Crystal, System, Method, Remark, "Core-level Sr 3d5/2 binding energy (from the vacuum level, calibrated to one measured line) [eV]"
"bare tetragonal SrTiO3(001), TiO2-ended", surface Sr atom (bonded to 12 O; 1.8 Å below the surface's top heavy atom; one of 8 alike), r2SCAN ΔSCF on r2SCAN+rVV10 geometries, "its lab check passed, but had no case like this; the real surface's full reconstruction is left out; its calibration, in a metal, may not carry over", 137.71